DFT results

CoPt5 (Amm2) was studied in PET-OMat-S (machine-learned potential), where its Hill shear modulus equals 52.64 GPa, its VRH-averaged elastic modulus E equals 146.5 GPa, its Hill-averaged Poisson ratio equals 0.391, its longitudinal sound velocity v_l (polycrystalline) equals 3.940 km s⁻¹, its S-wave velocity of the polycrystalline material equals 1.665 km s⁻¹ and its Debye temperature from elastic constants equals 226.9 K. AlGa2NAs2 (Imm2) was studied in MACE-MPA-0 (machine-learned potential) (remark: doubtful: it relaxed to a cell whose proportions differ from the given one's by over 8%), where its Hill shear modulus equals 31.50 GPa, its VRH-averaged elastic modulus E equals 83.85 GPa, its Hill-averaged Poisson ratio equals 0.331, its empirically estimated Vickers hardness equals 4.756 GPa, its longitudinal sound velocity v_l (polycrystalline) equals 5.025 km s⁻¹ and its S-wave velocity of the polycrystalline material equals 2.525 km s⁻¹. Within HSE06 hybrid DFT, TiNb2Pt4Al (R-3m) (remark: doubtful: the cell is unstable against strain in DFT) is found to have a Hill shear modulus of 38.68 GPa, a VRH-averaged elastic modulus E of 109.2 GPa, a second-order elastic constant C11 of 334.1 GPa, a second-order elastic constant C12 of 205.3 GPa, a second-order elastic constant C13 of 122.2 GPa and a second-order elastic constant C33 of 301.6 GPa. Ga4PAsSb2 (Amm2) was studied in SevenNet-0 (machine-learned potential), where its Hill shear modulus equals 18.32 GPa, its VRH-averaged elastic modulus E equals 48.73 GPa, its Hill-averaged Poisson ratio equals 0.330, its empirically estimated Vickers hardness equals 2.766 GPa, its longitudinal sound velocity v_l (polycrystalline) equals 3.779 km s⁻¹ and its S-wave velocity of the polycrystalline material equals 1.903 km s⁻¹. Within MACE-MPA-0 (machine-learned potential), Lu3CuSnSe7 (P63) (remark: doubtful) is found to have a Hill shear modulus of 15.42 GPa, a VRH-averaged elastic modulus E of 42.13 GPa, a second-order elastic constant C11 of 75.13 GPa, a second-order elastic constant C12 of 48.74 GPa, a second-order elastic constant C13 of 40.28 GPa and a second-order elastic constant C33 of 65.71 GPa. Within PET-OMat-S (machine-learned potential), CrFe2Ni5 (I4/mmm) is found to have a Hill shear modulus of 92.52 GPa, a VRH-averaged elastic modulus E of 235.3 GPa, a second-order elastic constant C11 of 327.0 GPa, a second-order elastic constant C12 of 57.54 GPa, a second-order elastic constant C13 of 130.2 GPa and a second-order elastic constant C33 of 254.7 GPa. Within r2SCAN meta-GGA, Cs2CdClI3 (Immm) is found to have a Hill shear modulus of 5.04 GPa, a VRH-averaged elastic modulus E of 13.57 GPa, a Hill-averaged Poisson ratio of 0.345, a longitudinal sound velocity v_l (polycrystalline) of 2.234 km s⁻¹ and a S-wave velocity of the polycrystalline material of 1.087 km s⁻¹. Within MACE-MPA-0 (machine-learned potential), PbHg3S4 (P-43m) is found to have a Hill shear modulus of 2.97 GPa, a VRH-averaged elastic modulus E of 8.69 GPa, a second-order elastic constant C11 of 46.12 GPa, a second-order elastic constant C12 of 35.20 GPa, a second-order elastic constant C44 of 1.93 GPa and a Hill-averaged Poisson ratio of 0.463. Within PET-MAD-S 1.6+D3(BJ) (machine-learned potential), FrRbNaSb (P-3m1) is found to have a Hill shear modulus of 8.06 GPa, a VRH-averaged elastic modulus E of 20.17 GPa, a second-order elastic constant C11 of 25.80 GPa, a second-order elastic constant C12 of 8.47 GPa, a second-order elastic constant C13 of 9.02 GPa and a second-order elastic constant C33 of 18.60 GPa. Within MACE-MPA-0 (machine-learned potential), ordered Hf0.75Zr0.25Cu (P4/mmm) is found to have a Hill shear modulus of 41.60 GPa, a VRH-averaged elastic modulus E of 111.4 GPa, a second-order elastic constant C11 of 145.2 GPa, a second-order elastic constant C12 of 102.0 GPa, a second-order elastic constant C13 of 100.4 GPa and a second-order elastic constant C33 of 144.5 GPa. Within MACE-MPA-0 (machine-learned potential), ZrHfMoN3 (I4mm) is found to have a Hill shear modulus of 108.2 GPa, a VRH-averaged elastic modulus E of 288.6 GPa, a second-order elastic constant C11 of 453.3 GPa, a second-order elastic constant C12 of 249.4 GPa, a second-order elastic constant C13 of 190.5 GPa and a second-order elastic constant C33 of 439.8 GPa. Within SevenNet-l3i5 (machine-learned potential), CdCoF5 (Immm) is found to have a Hill shear modulus of 24.33 GPa, a VRH-averaged elastic modulus E of 64.47 GPa, a Hill-averaged Poisson ratio of 0.325, a longitudinal sound velocity v_l (polycrystalline) of 4.644 km s⁻¹, a S-wave velocity of the polycrystalline material of 2.365 km s⁻¹ and a Debye temperature from elastic constants of 323.4 K. Within EAM (force field), Co4AgTi5 (P4/mmm) (remark: doubtful: it relaxed to a cell whose proportions differ from the given one's by over 8%) is found to have a Hill shear modulus of 39.73 GPa, a VRH-averaged elastic modulus E of 108.1 GPa, a second-order elastic constant C11 of 174.6 GPa, a second-order elastic constant C12 of 84.91 GPa, a second-order elastic constant C13 of 124.2 GPa and a second-order elastic constant C33 of 145.0 GPa. Within SevenNet-l3i5 (machine-learned potential), Sc8AsP5Te2 (Immm) is found to have a Hill shear modulus of 38.97 GPa, a VRH-averaged elastic modulus E of 101.2 GPa, a Hill-averaged Poisson ratio of 0.298, a longitudinal sound velocity v_l (polycrystalline) of 5.643 km s⁻¹, a S-wave velocity of the polycrystalline material of 3.027 km s⁻¹ and a Debye temperature from elastic constants of 367.0 K. Within PET-OMat-S (machine-learned potential), Pd5ZnAl2 (Cmmm) is found to have a Hill shear modulus of 65.15 GPa, a VRH-averaged elastic modulus E of 171.2 GPa, a Hill-averaged Poisson ratio of 0.314, a longitudinal sound velocity v_l (polycrystalline) of 5.101 km s⁻¹, a S-wave velocity of the polycrystalline material of 2.658 km s⁻¹ and a Debye temperature from elastic constants of 361.8 K. CuAgAs2N4 (I-4) was studied in MACE-MPA-0 (machine-learned potential), where its Hill shear modulus equals 31.64 GPa, its VRH-averaged elastic modulus E equals 86.62 GPa, its second-order elastic constant C11 equals 156.6 GPa, its second-order elastic constant C12 equals 110.2 GPa, its second-order elastic constant C13 equals 88.25 GPa and its second-order elastic constant C33 equals 124.0 GPa.